First-principles data

At the r²SCAN, with faces that PET-OMat relaxed and DFT didn't level, La1 O4 U1 in R$\bar{3}$m, no. 166 shows a formation energy ΔE$_f$ of a 5 nm nanocrystal, based on slabs optimized with a machine-learning force field alone of -3.674 eV atom⁻¹.
According to BEEF-vdW, with faces that PET-OMat relaxed and DFT didn't, Al1 O3 Y1 in R$\bar{3}$c, no. 167 has a formation energy ΔE$_f$ of a 5 nm nanocrystal, based on slabs optimized with a machine-learning force field alone of -3.219 eV atom⁻¹.
At the r²SCAN, with faces that PET-OMat relaxed and DFT didn't level, Ag1 F4 Rh1 in P2$_1$/c, no. 14 shows a formation energy ΔE$_f$ of a 5 nm nanocrystal, based on slabs optimized with a machine-learning force field alone of -1.556 eV atom⁻¹.
At the r²SCAN, with faces that PET-OMat relaxed and DFT didn't level, Au1 F4 K1 in I4/mcm, no. 140 (face: (0 0 1)) shows a formation energy ΔE$_f$ of a 5 nm nanocrystal, based on slabs optimized with a machine-learning force field alone of -1.939 eV atom⁻¹.
According to r²SCAN+rVV10, with faces that PET-OMat relaxed and DFT didn't, B2 ThTe (face: (1 0 0)) has a formation energy ΔE$_f$ of a 5 nm nanocrystal, based on slabs optimized with a machine-learning force field alone of -1.126 eV atom⁻¹.
According to r²SCAN, with faces that PET-OMat relaxed and DFT didn't, tetragonal LaVO$_4$ has a formation energy ΔE$_f$ of a 5 nm nanocrystal, based on slabs optimized with a machine-learning force field alone of -3.215 eV atom⁻¹.
According to r²SCAN, with faces that PET-OMat relaxed and DFT didn't, N2 Se1 Ti2 in P$\bar{3}$m1, no. 164 has a formation energy ΔE$_f$ of a 5 nm nanocrystal, based on slabs optimized with a machine-learning force field alone of -1.445 eV atom⁻¹.